DFT results

MgBe3O4 (magnesium beryllium oxide) in P-43m / r²SCAN / ε_elec from r2SCAN 2.95
Mg2SnCN4 in P-3m1 / r²SCAN / ε_elec from r2SCAN 4.75
TmAcSc2O6 in Pmc21 / r²SCAN / ε_elec from r2SCAN 4.43
MgAlRhO4 (magnesium aluminum rhodium oxide) in Imma / r²SCAN / ε_elec from r2SCAN 4.30
RbCuSe4 (rubidium copper selenide) in P2_12_12_1 / r²SCAN / ε_elec from r2SCAN 7.86
NaB3C in Pnma / r²SCAN / ε_elec from r2SCAN 6.67
CuSi2BAs4 in I-4 / r²SCAN / ε_elec from r2SCAN 14.00
PdSn2O6 in P42/mnm / r²SCAN / ε_elec from r2SCAN 6.51
AlSi2P in R3m / r²SCAN / ε_elec from r2SCAN 9.69
GaO (gallium oxide) in I4/mmm / r²SCAN / ε_elec from r2SCAN 4.40
RaTiO3 (radium titanium oxide) in R3m / r²SCAN / ε_elec from r2SCAN 4.89
ZnBe3Se4 (zinc beryllium selenide) in P-43m / r²SCAN / ε_elec from r2SCAN 5.78
In4Ge4Si4AsP3 in P2_1 / r²SCAN / ε_elec from r2SCAN 12.14
KCu3S2 (potassium copper sulfide) in R-3m / r²SCAN / ε_elec from r2SCAN 5.46
BiScO4 (bismuth scandium oxide) in Cmmm / r²SCAN / ε_elec from r2SCAN 5.39
CuSbS2 in C2/c / r²SCAN / ε_elec from r2SCAN 11.91
Si17C18 in R3 / r²SCAN / ε_elec from r2SCAN 6.66
CaV2O6 (calcium vanadium oxide) in C2/m / r²SCAN / ε_elec from r2SCAN 3.92
Cd2Ge2Te3Se in R3m / r²SCAN / ε_elec from r2SCAN 15.87
Sn2Be3P4Se in P1 / r²SCAN / ε_elec from r2SCAN 9.04
TbInF4 (terbium indium fluoride) in Cm / r²SCAN / ε_elec from r2SCAN 3.31
VO2F in P2_1/c / r²SCAN / ε_elec from r2SCAN 4.04
Ca2LiSbO in P4/mmm / r²SCAN / ε_elec from r2SCAN 7.79
MgZn2O3 (magnesium zinc oxide) in Imm2 / r²SCAN / ε_elec from r2SCAN 3.70